LAK with a full core hole on r²SCAN geometries predicts that an O atom (neighbours Ga at 1.83 Å (which has 4 O), Ga at 1.87 Å (4 O), In at 2.21 Å (6 O)) in a-InGaZnO (In:Ga:Zn = 1:4:1) (no defects, quench #4, broadening = 1 eV, energy calibrated to expt. ZnO peak) (remark: such values missed their lab check; a learned potential made the glass) has an O K-edge onset energy (σ = 0.25 Mb) of 532.57 eV, an intensity-weighted mean energy of the O K-edge absorption (528–548 eV) of 538.51 eV, a X-ray absorption peak energy E<sub>p</sub> (O K edge, 1st of 3 peaks) of 533.7 eV, a position of the 2nd of 3 oxygen K-edge absorption peaks of 536.1 eV and an O K-edge XAS peak energy E<sub>peak</sub> (3rd of 3) of 537.9 eV.
LAK with a full core hole on r²SCAN geometries predicts that an O atom (of a hydroxyl; neighbours Ga at 2.03 Å (which has 5 O), In at 2.26 Å (6 O), Zn at 2.38 Å (5 O); H at 0.968 Å; 0.97 Å from the defect) at interstitial H (charge +1; as a hydroxyl; nearest metals Ga at 2.5 Å, Zn at 2.7 Å, Zn at 2.7 Å, In at 2.8 Å and Zn at 2.8 Å) in amorphous InGaZnO4 (cooled at 3 K/ps) (1 eV broadening, energy scale calibrated to ZnO's measured peak) (remark: such values missed their lab check; a learned potential made the glass) has an O K-edge onset energy (σ = 0.25 Mb) of 532.90 eV, an intensity-weighted mean energy of the O K-edge absorption (528–548 eV) of 539.12 eV, a X-ray absorption peak energy E<sub>p</sub> (O K edge, 1st of 4 peaks) of 535.1 eV, a position of the 2nd of 4 oxygen K-edge absorption peaks of 538.2 eV, an O K-edge XAS peak energy E<sub>peak</sub> (3rd of 4) of 540.4 eV and a photon energy of the 4th of 4 absorption maxima at the oxygen K edge of 543.5 eV.
LAK with a full core hole on r²SCAN geometries gives an O atom (neighbours Ga at 1.88 Å (which has 4 O), Zn at 2.09 Å (4 O), In at 2.21 Å (5 O), Ga at 2.23 Å (5 O); 2.1 Å from the defect) at an O vacancy (charge +2; the missing O was bonded to 1 In and 2 Ga; nearest metals In at 2.0 Å, Ga at 2.3 Å, Ga at 2.5 Å, Ga at 3.5 Å and Ga at 3.7 Å) in amorphous In-Ga-Zn oxide (In:Ga:Zn = 2:3:1) (1 eV broadening, energy scale calibrated to ZnO's measured peak) (remark: such values missed their lab check; a learned potential made the glass; includes a lasting rearrangement of the glass) an O K-edge onset energy (σ = 0.25 Mb) of 532.31 eV, an intensity-weighted mean energy of the O K-edge absorption (528–548 eV) of 538.22 eV, a X-ray absorption peak energy E<sub>p</sub> (O K edge, 1st of 2 peaks) of 533.7 eV and a position of the 2nd of 2 oxygen K-edge absorption peaks of 541.9 eV.
LAK with a full core hole on r²SCAN geometries predicts that an O atom (of a hydroxyl; neighbours Ga at 2.11 Å (which has 6 O), In at 2.27 Å (6 O), In at 2.57 Å (6 O); H at 0.974 Å; 0.97 Å from the defect) at interstitial H (charge +1; as a hydroxyl; nearest metals Ga at 2.4 Å, In at 2.6 Å, In at 2.7 Å, In at 2.8 Å and In at 3.1 Å) in a-InGaO (In:Ga = 3:1) (spectral broadening 1 eV, measured ZnO peak used as the energy calibration standard) (remark: such values missed their lab check; a learned potential made the glass) has an O K-edge onset energy (σ = 0.25 Mb) of 533.57 eV, an intensity-weighted mean energy of the O K-edge absorption (528–548 eV) of 539.41 eV, a X-ray absorption peak energy E<sub>p</sub> (O K edge, 1st of 3 peaks) of 536.7 eV, a position of the 2nd of 3 oxygen K-edge absorption peaks of 541.3 eV and an O K-edge XAS peak energy E<sub>peak</sub> (3rd of 3) of 544.9 eV.